First-principles data

| crystal | symmetry | case | functional | computed VBM–CBM gap [eV] | experiment |
|---|---|---|---|---|---|
| ordered AlAs₀.₄Sb₀.₆ | No. 119 | +1% equibiaxial strain in (001) | HSE06 hybrid DFT | 1.46 | - |
| zinc silicon nitride (ZnSiN₂) | No. 160 | +1.5% equibiaxial strain in (101̄0) | HSE06 hybrid DFT | 1.81 | - |
| low cristobalite (silicon(IV) oxide) | - | under biaxial strain of +1.5% in the (001) plane, other dimensions fixed | HSE03 | 7.02 | unstrained SiO2 (quartz, P3121): band gap 9.3 eV (single crystal, 298 K, indirect) |
| Ta2O5 | Pmmn | -1.5% uniaxial strain along [010] | HSE06@PBE | 4.13 | unstrained Ta2O5 (phase not stated): band gap 4.1 eV (approximate value) |
| ordered Sn₀.₅Ge₀.₅O₂ | No. 216 | cell parameters taken from TiGeO₄ | r2SCAN meta-GGA | 3.70 | - |
| WZrS4 | I-4 | - | MS2 | 0.00 | - |
| Si2GeO6 | C222 | +0.8% uniaxial strain along [100] | HSE06@PBE | 6.57 | - |
| Ga₂Cd₃Pt₃ | No. 25 | +1.6% strain along [001], no Poisson relaxation | rev-vdW-DF2 | 0.00 | - |